First-principles data

F6FeLiZn in P321, #150 by r2SCAN+U shifted to the HSE06 gap -> long-wavelength refractive index 1.54, ε_∞ 2.39, n(589 nm) 1.56, long-wavelength birefringence 0.004, birefringence (λ = 589 nm) 0.003, Abbe number V_d 46
Cl5KMnSr in C2/c, #15 by r2SCAN+U+rVV10 shifted to the HSE06 gap -> long-wavelength refractive index 1.61, ε_∞ 2.58, n(589 nm) 1.63, long-wavelength birefringence 0.016, birefringence (λ = 589 nm) 0.017, Abbe number V_d 45
RaNiH6 in R-3m by r2SCAN shifted to the HSE06 gap -> long-wavelength refractive index 2.03, ε_∞ 4.13, n(589 nm) 2.12, long-wavelength birefringence 0.011, birefringence (λ = 589 nm) 0.015, Abbe number V_d 14
ZnCr2(SeO3)4 in Pc by r2SCAN+U shifted to the HSE06 gap -> long-wavelength refractive index 1.93, ε_∞ 3.73, n(589 nm) 1.97, long-wavelength birefringence 0.033, birefringence (λ = 589 nm) 0.035, Abbe number V_d 31
lanthanum oxytelluride in I4/mmm, #139 by r2SCAN shifted to the HSE06 gap + SOC -> long-wavelength refractive index 2.45, ε_∞ 5.98, n(589 nm) 2.62, long-wavelength birefringence 0.142, birefringence (λ = 589 nm) 0.215, Abbe number V_d 9.4
BiLaSe3 in P2_1/m, #11 by r2SCAN+rVV10 shifted to the HSE06 gap -> long-wavelength refractive index 3.33, ε_∞ 11.1, n(589 nm) 4.19, long-wavelength birefringence 0.133, birefringence (λ = 589 nm) 0.629, optical absorption edge at 1 μm⁻¹ (direct transitions only) 1.60 eV
monoclinic potassium ytterbium double tungstate by r2SCAN shifted to the HSE06 gap -> long-wavelength refractive index 1.91, ε_∞ 3.65, n(589 nm) 1.93, long-wavelength birefringence 0.048, birefringence (λ = 589 nm) 0.051, Abbe number V_d 57 [experimental value: refractive index 2.065 (monoclinic, single crystal, at 633 nm, middle principal value)]
Ac3LiO9V2 in C2, #5 by r2SCAN+U shifted to the HSE06 gap -> long-wavelength refractive index 2.22, ε_∞ 4.92, n(589 nm) 2.31, long-wavelength birefringence 0.063, birefringence (λ = 589 nm) 0.094, optical absorption edge at 1 μm⁻¹ (direct transitions only) 2.87 eV